First-principles data

Experimentally, ZrC (Fm-3m) has a formation enthalpy of -202.1 kJ/mol (cubic, NaCl-type). B1 zirconium monocarbide was studied in rSCAN, where its energy of formation equals -1.07 eV per atom. InBPAs (Pmm2) was studied in PBE, where its volume equals 19.4 Å³ per atom.